MACE-MPA-0 (machine-learned potential) run on In2Al3As4Sb [Cm, no. 8] finished: formation energy per atom = -0.32 eV/atom
HSE03 run on Ti4RuCu [P4/mmm, no. 123], in the Ti4RuAg lattice finished: calculated band gap = 0.00 eV
DFT-PBEsol run on Mg2ZrIn [P4/mmm, no. 123] finished: minimum optical phonon frequency ω_min at the Γ point (imaginary modes negative) = 130.5 cm-1, phonon-limited basal-plane resistivity at 300 K = 16.33 μΩ-cm, phonon-limited electrical resistivity ρ_c at 300 K = 17.96 μΩ-cm, electron-phonon coupling strength λ = 0.187, electron mean free path λ (300 K) = 11.80 nm
DFT (LDA) run on NaH3N3C3O3Cl [R3m, no. 160], -2.25% biaxial strain in (0001), no Poisson relaxation finished: direction-averaged in-plane stress σ_ip (positive for tension) = -2.283 GPa
r²SCAN+D3(BJ) run on CdZn3SeTe3 [R3m, no. 160], 2 GPa finished: average volume per atom = 27.2 Å^3/atom
DFT-HSE06 run on BaSrMgMoO6 [F-43m] finished: calculated band gap = 3.54 eV
rVV10 run on TiW3S6Te2 [P3m1, no. 156] finished: elastic constant C33 = 55.11 GPa, elastic constant C44 = 9.98 GPa, polycrystalline Poisson's ratio ν (Hill average) = 0.260
DFT-PBEsol run on B4P2AsSb [P-4m2, no. 115] (remark: doubtful) finished: low-frequency dielectric constant = 10.7
SevenNet-0+D3(BJ) (machine-learned potential) run on HfPtS4 [P-3m1, no. 164], (0001) in-plane biaxial strain of -2% finished: minimum optical phonon frequency ω_min at the Γ point (imaginary modes negative) = 23.06 cm-1
DFT-HSE06 run on ScMoN3 [Pmc21, no. 26] finished: calculated band gap = 1.80 eV
DFT-r2SCAN run on TiCuAl [Immm, no. 71], in the TiAuAl lattice finished: mean nearest-neighbour distance = 2.625 Å, mean Cu-site bond distance (CN = 11) = 2.807 Å
TM run on BN [F-43m], +3.6% uniaxial strain along [001] finished: strain energy per atom = 16.70 meV per atom, axial stress under uniaxial loading (tensile positive) = 26.01 GPa
DFT-PBEsol run on CdCo3Al2 [P4/mmm, no. 123] finished: electronic DOS in a window of about ±0.2 eV centered on the Fermi energy = 0.529 states/eV per atom, Hill shear modulus = 94.97 GPa, Young's modulus (Voigt–Reuss–Hill average) = 240.9 GPa, elastic constant C11 = 274.4 GPa, elastic constant C12 = 113.6 GPa, elastic constant C13 = 138.0 GPa
DFT-HSE06 run on CaMg2Cd3 [P4/mmm, no. 123] finished: formation energy per atom = -0.19 eV/atom
TPSS run on GaAl2BAs4 [P3m1], on the lattice of GaAl2BP4 finished: calculated band gap = 0.30 eV
DFT-PBEsol run on SiO2 [Ibam, no. 72], uniaxial [100] strain of -3.6%, laterally clamped finished: minimum optical phonon frequency ω_min at the Γ point (imaginary modes negative) = -35.52 cm-1, average electronic part of the relative permittivity = 2.484, static refractive index n(0) averaged over directions = 1.576; vs experiment: unstrained SiO2 (phase not stated): electronic permittivity = 2.3 (square of refractive index); unstrained SiO2 (quartz): refractive index = 1.544 (at 589 nm, uniaxial crystal)
MS-PBEl run on SrZn2AlGe [I4mm] finished: electronic DOS in a window of about ±0.2 eV centered on the Fermi energy = 0.237 states/eV per atom
PET-OMat-S (machine-learned potential) run on Li3TaS4 [P-43m, no. 215] finished: minimum optical phonon frequency ω_min at the Γ point (imaginary modes negative) = 95.54 cm-1
DFT-HSE06 run on ZnSe [Fm-3m, no. 225] finished: electronic DOS in a window of about ±0.2 eV centered on the Fermi energy = 0.153 states/eV per atom, mean Fermi velocity ⟨v_F⟩ = 3.958 10⁵ m/s
DD-r²SCANH run on HgMg3TeSe3 [R3m, no. 160] finished: calculated band gap = 2.44 eV
DFT-r2SCAN run on Sr2Fe2OSe2F2 [I4/mmm, no. 139], 12 GPa (remark: without LO-TO splitting) finished: ω_max(Γ) = 538 cm-1
DFT-r2SCAN run on Nb2MoCu [P4/mmm, no. 123] finished: electronic DOS in a window of about ±0.2 eV centered on the Fermi energy = 0.801 states/eV per atom, mean Fermi velocity ⟨v_F⟩ = 3.505 10⁵ m/s, orientationally averaged unscreened plasma frequency = 5.334 eV, intraband plasma frequency ω_p (E ∥ ab) = 5.177 eV, ω_p ∥ c = 5.636 eV, product of resistivity and electron mean free path, averaged over directions = 8.490 10⁻¹⁶ Ω m²
r²SCAN+rVV10+SOC run on RhCu2Al2 [Cm], on the lattice of AgCu2Al2 finished: electronic DOS in a window of about ±0.2 eV centered on the Fermi energy = 0.336 states/eV per atom
DFT-r2SCAN run on CaSb2TiO6 [R3, no. 146] finished: average electronic part of the relative permittivity = 4.469, static refractive index n(0) averaged over directions = 2.114, double refraction (n_e − n_o) = -0.163